{"compound": "PtRhLa₂", "space_group": "P2₁/m", "method": "r²SCAN", "La 5d orbital occupancy per atom": 2.1, "E_F-referenced center of mass of the occupied La 5d partial DOS [eV]": -2.52, "La 4f orbital occupancy per atom": 0.2, "E_F-referenced center of mass of the occupied La 4f partial DOS [eV]": -2.16, "Rh 4d orbital occupancy per atom": 8.4, "E_F-referenced center of mass of the occupied Rh 4d partial DOS [eV]": -2.16}